## ordered Sn₀.₅Ge₀.₅S₀.₇₅Te₀.₂₅ (space group Pm, #6)
DFT (LDA) results
remark: doubtful: it includes the strain energy of another functional's geometry
E_form: -0.3 eV per atom

## SrRu₂O₆ (space group P3̄1m, #162)
DFT-r2SCAN results
E_form: -1.6 eV per atom

## InGa₅TlSb₇ (space group R3m, #160)
GAM results
E_form: -0.1 eV per atom

## ordered PbS₀.₆Te₀.₄ (space group C2/m, #12)
optB88-vdW results
E_form: -0.6 eV per atom

## Lu2Si2O7 (space group C2/m)
DFT (LDA) results
E_form: -3.6 eV per atom

## Y₃ScS₈ (space group P1, #1)
DFT-r2SCAN results
E_form: -2.0 eV per atom

## Nb₂As (space group I4/mmm, #139)
DFT-r2SCAN results
E_form: -0.5 eV per atom

## BeZnSe₂ (space group P4̄m2, #115)
DFT-PBEsol results
E_form: -0.7 eV per atom

## BiTaS4 (space group I41/a)
DFT-PBEsol results
E_form: -0.5 eV per atom

## Sc₃FeO (space group Pm3̄m, #221)
DFT-r2SCAN results
E_form: -1.3 eV per atom

## SrPt₂ZnCd (space group I4̄m2, #119)
DFT-PBEsol results
E_form: -0.5 eV per atom

## Hf₄AuGeN₂ (space group P6̄m2, #187)
DFT-r2SCAN results
E_form: -1.2 eV per atom

## RbLiTiF₆ (space group P312, #149)
PET-MAD-S 1.6 (machine-learned potential) results
E_form: -3.5 eV per atom

## Cs₅H₃F₂ (space group C2/m, #12)
rev-vdW-DF2 results
E_form: -1.1 eV per atom

## LaAlPAs (space group P4̄m2, #115)
PET-OMAD-S (machine-learned potential) results
E_form: -0.6 eV per atom

## Ta₂GeC (space group P6₃/mmc, #194)
revTPSS results
E_form: -0.6 eV per atom

## ordered In₀.₇₅Al₀.₂₅As₀.₅Sb₀.₅ (space group Cmm2, #35)
PBEsol+D3(BJ) results
E_form: -0.1 eV per atom

## AlPO₄ (space group Cmcm, #63)
DFT-r2SCAN results
E_form: -2.8 eV per atom
lab value: AlPO4 (phase not stated): formation enthalpy -1733.8 kJ/mol (single crystal, 298 K)

## Ti5Ir (space group Cmmm)
DFT-HSE06 results
E_form: -0.4 eV per atom

## TaAlN (space group P4/nmm, #129)
DFT (LDA) results
E_form: -0.8 eV per atom

## LaNiAl (space group P-62m)
vdW-DF-cx results
remark: doubtful: it includes the strain energy of another functional's geometry
E_form: -0.5 eV per atom

## YInF₆ (space group Fm3̄m, #225)
SevenNet-0 (machine-learned potential) results
E_form: -3.3 eV per atom

## YWO₄ (space group C2/c, #15)
DFT-PBEsol results
E_form: -2.8 eV per atom

## HfPdCuIn (space group F4̄3m, #216)
r2SCAN+rVV10 results
E_form: -0.5 eV per atom

## ZnY₂ScN (space group P4/mmm, #123)
optB88-vdW results
remark: doubtful: it includes the strain energy of another functional's geometry
E_form: -1.0 eV per atom

## Pb₃Sn₂SeTe₄ (space group I4mm, #107)
DFT-PBEsol results
E_form: -0.4 eV per atom

## LaCu₂B₂C (space group I4/mmm, #139)
r2SCAN+SOC results
E_form: -0.3 eV per atom

## ordered Mg₀.₇₅Cd₀.₂₅O (space group Pmm2, #25)
DFT-r2SCAN results
E_form: -2.5 eV per atom

## HfZrSnS₆ (space group Cm, #8)
DFT (LDA) results
remark: doubtful: it includes the strain energy of another functional's geometry
E_form: -1.3 eV per atom

## ordered Ga₀.₂Al₀.₈P₀.₂As₀.₈ (space group Imm2, #44)
optB86b-vdW results
E_form: -0.5 eV per atom

## ordered Sr₀.₇₅Ca₀.₂₅H₂ (space group I4/mmm, #139)
DFT-r2SCAN results
E_form: -0.6 eV per atom

## KRbLaYTe₄ (space group P2/m, #10)
r2SCAN+rVV10 results
E_form: -1.7 eV per atom